zirconium titanium germanide (Zr2Ti3Ge4) [P2_1/c, monoclinic] by r²SCAN => second-order elastic constant C11 261 GPa, second-order elastic constant C12 85.1 GPa, second-order elastic constant C13 72.3 GPa, second-order elastic constant C22 266 GPa, second-order elastic constant C23 74.5 GPa, second-order elastic constant C33 282 GPa